Computed values

Crystal, System, Theory, Remark, "d(La_ads–O_surf), shortest [Å]", Precursor La height above the top non-hydrogen atom of the undisturbed layer [Å], Bader net charge of the adsorbate [e]
a-HfO₂ slab with 6.7 surface OH per nm², "tris(cyclopentadienyl)lanthanum adsorbed on a full inhibitor layer of butanethiol (bound by BuSH + OH* → C4H9S* + H2O; 3.3 per nm²), less one molecule per cell,, in-plane cell area 1.19 nm²", r²SCAN+rVV10, one patch of a glass that a learned potential made, 2.63, 0.6, 0.00